DFT results

1. Ag2CuAl2(001) surface [No. 71], 6.8 Å thick layer: PBE E_surf 1.18 J/m^2
2. TlGaTe2 [I4/mcm], (101) surface, 7.9 Å film: LAK (remark: doubtful: it includes the strain energy of another functional's geometry) E_surf 0.29 J/m^2
3. TiO [P-62m], (10-11) surface, 7.1 Å film: MACE-MPA-0 (machine-learned potential) E_surf 1.19 J/m^2
4. Zn2SeS [P3m1], (11-20) surface, 7.8 Å film: r2SCAN E_surf 0.40 J/m^2
5. AgCuNiSn [F-43m], (110) surface, 8.9 Å film: LDA (remark: doubtful: it includes the strain energy of another functional's geometry) E_surf 1.17 J/m^2
6. Ca2CuO2Cl2 [I4/mmm], (100) surface, 9.6 Å film: r2SCAN (remark: doubtful: it includes the strain energy of another functional's geometry) E_surf 0.93 J/m^2
7. NbReSi4(100) surface [No. 12], 4.0 Å thick layer: PBE E_surf 2.02 J/m^2
8. Al2GaP2As [P3m1], (11-20) surface, 5.9 Å film: PW91 (remark: doubtful: it includes the strain energy of another functional's geometry) E_surf 0.83 J/m^2
9. Ca2SnO4(010) surface [No. 55], 4.8 Å thick layer: PBEsol E_surf 1.36 J/m^2
10. 3R-CuInO2(10-10) surface, 3.8 Å thick layer: PBEsol E_surf 1.31 J/m^2
11. L10 PdNi(110) surface, 11.3 Å thick layer: r2SCAN+rVV10 (remark: doubtful: it includes the strain energy of another functional's geometry) E_surf 2.25 J/m^2
12. ordered PdSn0.5Ge0.5(100) surface [No. 31], 5.4 Å thick layer: SevenNet-0 (machine-learned potential) E_surf 0.79 J/m^2
13. WSiC2(10-10) surface [No. 186], 5.4 Å thick layer: PBE E_surf 1.72 J/m^2
14. ordered Mg0.5Zn0.5Te(11-20) surface [No. 156], 6.7 Å thick layer: PET-OMAD-S+D3(BJ) (machine-learned potential) E_surf 0.52 J/m^2
15. NaCl-type SrTe(110) surface, 11.9 Å thick layer: MACE-MPA-0 (machine-learned potential) E_surf 0.60 J/m^2
16. Au3CuSn4(100) surface [No. 12], 10.8 Å thick layer: PBEsol E_surf 1.02 J/m^2
17. La2NiS4(100) surface [No. 139], 11.7 Å thick layer: PBE E_surf 0.43 J/m^2
18. Mg2ZnO3(010) surface [No. 71], 4.3 Å thick layer: PBEsol+D3(BJ) (remark: doubtful: it includes the strain energy of another functional's geometry) E_surf 1.59 J/m^2
19. AgAl3(11-20) surface [No. 187], 7.2 Å thick layer: EAM (force field) E_surf 1.08 J/m^2
20. bcc W(110) surface, 11.3 Å thick layer: WC (remark: doubtful: it includes the strain energy of another functional's geometry) E_surf 3.55 J/m^2; vs experimental value: W (Im-3m): mean surface energy = 2.9 J/m² (crystal-vapour)
21. InAl2Sb3(100) surface [No. 119], 11.1 Å thick layer: PET-OMat-S (machine-learned potential) E_surf 0.47 J/m^2
22. AlNO4(100) surface [No. 4], 11.6 Å thick layer: PW91 (remark: doubtful: it includes the strain energy of another functional's geometry) E_surf -0.59 J/m^2
23. ZrGeO4(010) surface [No. 65], 16.7 Å thick layer: rigid-ion Morse (force field) E_surf 2.16 J/m^2
24. Zr2Au [I4/mmm], (100) surface, 8.3 Å film: PET-MAD-S 1.6 (machine-learned potential) E_surf 1.99 J/m^2
25. ordered RbCl0.5Br0.5(110) surface [No. 123], 5.8 Å thick layer: PET-MAD-S 1.6 (machine-learned potential) E_surf 0.20 J/m^2
26. BaMn2P2(101) surface [No. 139], 7.2 Å thick layer: PBE (remark: doubtful: it includes the strain energy of another functional's geometry) E_surf 1.05 J/m^2
27. CoNiSi(110) surface [No. 216], 7.6 Å thick layer: PBE E_surf 1.34 J/m^2
28. 6R-CaSi2(11-20) surface, 3.8 Å thick layer: PET-MAD-S 1.6 (machine-learned potential) E_surf 0.87 J/m^2
29. Pd [Fm-3m], (001) surface, 9.7 Å film: PW91 (remark: doubtful: it includes the strain energy of another functional's geometry) E_surf 1.48 J/m^2; vs experimental value: Pd (fcc, Fm-3m): mean surface energy = 2.1 J/m²
30. Ta2Mo2CN(100) surface [No. 119], 4.3 Å thick layer: SevenNet-l3i5 (machine-learned potential) E_surf 1.74 J/m^2
31. B2 MgSc(110) surface [No. 221], 10.1 Å thick layer: PBEsol E_surf 1.14 J/m^2
32. Sc2AlN3(001) surface [No. 139], 19.6 Å thick layer: PBE E_surf 0.89 J/m^2